Computed values

[r2SCAN] cubic MoNb (space group Pm-3m, cubic): density of states within about 0.4 eV of the Fermi energy = 0.661 states/eV per atom
[mBEEF] 1T-NbS2, vanadium atom occupying a Nb lattice site, substituted fraction x = 1/9: density of states within about 0.4 eV of the Fermi energy = 0.424 states/eV per atom, spin polarization ratio near the Fermi energy = 1.60 %, highest spin moment of any atom = 1.970 μB
[HSE06] tetragonal InPtMg2Sr (space group I4mm, tetragonal), neutral In-on-Pt antisite defect, 25-atom supercell: density of states within about 0.4 eV of the Fermi energy = 0.450 states/eV per atom
[HSE06] tetragonal Cu2MgSbS4 (space group I-42m, tetragonal): density of states within about 0.4 eV of the Fermi energy = 0.273 states/eV per atom
[HSE06] hexagonal W2N3 (space group P63/mmc, hexagonal), S atom occupying a N lattice site (3-fold site), substituted fraction x = 1/24: density of states within about 0.4 eV of the Fermi energy = 0.236 states/eV per atom
[r2SCAN] Y9Al3SO2 (space group P-3m1): density of states within about 0.4 eV of the Fermi energy = 0.614 states/eV per atom, E_mix (ref. Y3AlO and Y3AlS, both Pm-3m) = 9.356 meV per atom
[HSE12] tetragonal Ni2Pd2GeSi (space group P4mm, tetragonal), neutral Si-on-Pd antisite defect (next to 4 Ge, 4 Ni, 4 Pd and 1 Si), 24-atom supercell: density of states within about 0.4 eV of the Fermi energy = 0.223 states/eV per atom
[PBEsol+SOC] B2 CoAl (space group Pm-3m): density of states within about 0.4 eV of the Fermi energy = 0.509 states/eV per atom